- LaPdSn2(100) slab [Cmcm], 4.5 Å film: DFT-PBEsol work function 3.87 eV